{"formula": "rhombohedral Sr₃Lu₄O₉ (strontium lutetium oxide)", "sg": "R3", "xc": "r²SCAN", "distance to the next valence band [eV]": 0.01}
{"formula": "tetragonal CrVMoO₆ (chromium vanadium molybdenum oxide)", "sg": "P4₂nm", "xc": "r2SCAN+U", "electrons per atom (filled shells, Cr 3d)": 4.0, "band centre from the valence band top (filled shells, Cr 3d) [eV]": -2.47, "electrons per atom (filled shells, V 3d)": 2.9, "band centre from the valence band top (filled shells, V 3d) [eV]": -3.19, "electrons per atom (filled shells, Mo 4d)": 3.4, "band centre from the valence band top (filled shells, Mo 4d) [eV]": -4.40}
{"formula": "orthorhombic KNa₂BS₃", "sg": "Pmmn", "xc": "r2SCAN + spin-orbit coupling", "valence spin splitting [meV]": 0.00, "valence spin splitting coefficient α [eV Å]": 0.00, "conduction spin splitting [meV]": 0.00, "conduction spin splitting coefficient α [eV Å]": 0.00}
{"formula": "CsFePaN3", "sg": "P21/m", "xc": "r²SCAN", "net moment [μB per atom]": 0.00}
{"formula": "rhombohedral ordered Cs₀.₃₇₅Rb₀.₅Na₀.₁₂₅Cl", "sg": "R-3m", "xc": "r2SCAN + spin-orbit coupling", "valence spin splitting [meV]": 0.00, "valence spin splitting coefficient α [eV Å]": 0.00, "conduction spin splitting [meV]": 0.00, "conduction spin splitting coefficient α [eV Å]": 0.00}
{"formula": "Ca5(O2)(PO4)3", "sg": "P63/m", "xc": "r²SCAN", "hydrostatic bulk modulus [GPa]": 88.5}
{"formula": "La2Ir2AsPO2", "sg": "P4mm", "xc": "HSE06", "computed band gap with spin-orbit coupling [eV]": 0.00}
{"formula": "orthorhombic BaNd₂S₄ (barium neodymium sulfide)", "sg": "Pnma", "xc": "r2SCAN+rVV10", "elastic constant (C11) [GPa]": 42.0, "elastic constant (C12) [GPa]": 36.7, "elastic constant (C13) [GPa]": 25.4, "elastic constant (C22) [GPa]": 116, "elastic constant (C23) [GPa]": 50.4, "elastic constant (C33) [GPa]": 98.4}
{"formula": "tetragonal intermetallic CrGa₃", "sg": "P4₂/mnm", "xc": "r²SCAN", "electron density of states mass [m_e]": 1.3, "effective density of conduction states at 300 K [per cm³]": 3.8e+19, "distance to the next conduction band [eV]": 0.00, "hole mass [m_e]": 0.72, "hole density of states mass [m_e]": 2.2, "effective density of valence states at 300 K [per cm³]": 8e+19}
{"formula": "rhombohedral Ca₃MgBr₈ (calcium magnesium bromide)", "sg": "R-3m", "xc": "r2SCAN+rVV10", "mean electron mass [electron masses]": 0.51}
{"formula": "AgInCr4S8", "sg": "F-43m", "xc": "r²SCAN", "magnetisation [T]": 0.52}
{"formula": "monoclinic CsHg₅Cl₁₁ (cesium mercury chloride)", "sg": "C2/m", "xc": "r2SCAN+rVV10", "shear modulus [GPa]": 8.1, "Young's modulus [GPa]": 20.8, "Poisson ratio": 0.28, "density [g/cm³]": 5.38, "hydrostatic bulk modulus [GPa]": 15.8, "universal anisotropy index": 0.45}
{"formula": "Li2MgVF6", "sg": "R3", "xc": "HSE06", "computed band gap [eV]": 4.32}
{"formula": "rhombohedral ordered K₀.₅Li₀.₅BBr₄", "sg": "R-3", "xc": "r2SCAN + spin-orbit coupling", "valence spin splitting [meV]": 0.00, "valence spin splitting coefficient α [eV Å]": 0.00, "conduction spin splitting [meV]": 0.00, "conduction spin splitting coefficient α [eV Å]": 0.00}
{"formula": "rhombohedral LiScIn₄S₈ (lithium scandium indium sulfide)", "sg": "R3m", "xc": "r²SCAN", "electrons per atom (filled shells, Sc 3d)": 1.5, "electrons per atom (filled shells, In 5s)": 0.9, "band centre from the valence band top (filled shells, In 5s) [eV]": -5.76, "electrons per atom (filled shells, In 5p)": 1.5, "electrons per atom (filled shells, S 3p)": 4.7, "band centre from the valence band top (filled shells, S 3p) [eV]": -1.82}
{"formula": "Sr4P2O", "sg": "Cmce", "xc": "r2SCAN+rVV10", "gap slope with pressure [meV/GPa]": -44.4, "computed gap slope with log volume [eV]": 2.38, "computed least direct gap slope with log volume [eV]": 2.23, "hydrostatic bulk modulus [GPa]": 53.6}
{"formula": "monoclinic MgGe(PO₄)₂", "sg": "C2/m", "xc": "r²SCAN", "volume [Å³ per atom]": 10.5}
{"formula": "orthorhombic C₄H₆AgN₃", "sg": "Pna2₁", "xc": "HSE06", "computed band gap [eV]": 4.92}
{"formula": "tetragonal intermetallic Ti₃Al₅", "sg": "I4/mmm", "xc": "r²SCAN", "interband ε2 (0.5 eV)": 39, "interband ε2 (0.75 eV)": 26, "interband ε2 (1 eV)": 26, "interband ε2 (1.25 eV)": 32, "interband ε2 (1.5 eV)": 34, "interband ε2 (2 eV)": 23}
{"formula": "rhombohedral RbAuF₆ (rubidium gold fluoride)", "sg": "R-3m", "xc": "r²SCAN", "energy above hull [meV/atom]": 6, "cohesive energy [eV/atom]": 2.88, "density [g/cm³]": 5.00, "formation energy with spin-orbit coupling [eV/atom]": -1.735}
{"formula": "RaNb2Xe5F22", "sg": "Fmmm", "xc": "r²SCAN", "computed least direct gap with spin-orbit coupling [eV]": 3.46}
{"formula": "orthorhombic LaAuSi₂ (lanthanum gold silicide)", "sg": "Cmcm", "xc": "r²SCAN", "elastic constant (C44) [GPa]": 57.0, "elastic constant (C55) [GPa]": 45.0, "elastic constant (C66) [GPa]": 72.3}
{"formula": "rhombohedral LaAg₃S₃ (lanthanum silver sulfide)", "sg": "R-3", "xc": "r²SCAN", "nearest neighbours (Ag–S) [Å]": 2.61, "nearest neighbours (La–S) [Å]": 2.89}
{"formula": "cubic Rb₂LaNpO₆ (rubidium lanthanum neptunium oxide)", "sg": "Fm-3m", "xc": "r2SCAN shifted to the HSE06 gap + spin-orbit coupling", "direct absorption at 589 nm [per μm]": 0.00, "efficiency of an ideal solar cell 0.5 μm thick by direct absorption [%]": 3.0}
{"formula": "rhombohedral intermetallic BaAgIn₂", "sg": "R3m", "xc": "r²SCAN", "interband ε2 (3 eV)": 15, "interband ε2 (5 eV)": 3.7}
{"formula": "cubic Be₄B₆O₁₂Se", "sg": "I-43m", "xc": "r²SCAN", "quadrupole coupling size (B) [MHz]": 0.040, "highest NQR line (B) [MHz]": 0.020, "field gradient Vzz (O) [×10²¹ V/m²]": -10.5, "field gradient's asymmetry (O)": 0.54, "quadrupole coupling size (O) [MHz]": 6.48, "highest NQR line (O) [MHz]": 1.85}
{"formula": "monoclinic intermetallic Y₄RuZn", "sg": "C2/c", "xc": "r²SCAN", "site moments (Ru) [μB]": -0.05}
{"formula": "monoclinic KTl₂ReF₈ (potassium thallium rhenium fluoride)", "sg": "P2/m", "xc": "r²SCAN", "nearest neighbours (Re–F) [Å]": 1.87, "nearest neighbours (Tl–F) [Å]": 2.42, "nearest neighbours (K–F) [Å]": 2.59}
{"formula": "orthorhombic intermetallic Y₆Ir₅Cu", "sg": "Immm", "xc": "r²SCAN", "elastic constant (C44) [GPa]": 52.4, "elastic constant (C55) [GPa]": 36.6, "elastic constant (C66) [GPa]": 52.6}
{"formula": "monoclinic RbSeO₂F", "sg": "P2₁/m", "xc": "HSE06", "computed band gap [eV]": 4.96}
{"formula": "monoclinic BaAg₃Sb₂ (barium silver antimonide)", "sg": "C2/m", "xc": "r2SCAN+rVV10", "plasma frequency [eV]": 2.46, "rms Fermi velocity [×10⁵ m/s]": 5.16, "resistivity times mean free path [×10⁻¹⁶ Ω m²]": 46.6, "lowest plasma frequency [eV]": 1.19, "highest plasma frequency [eV]": 3.09, "resistivity times mean free path along best axis [×10⁻¹⁶ Ω m²]": 30.0}
{"formula": "monoclinic intermetallic Ba₈PtIn₂", "sg": "C2/m", "xc": "r²SCAN", "net moment [μB per atom]": 0.15}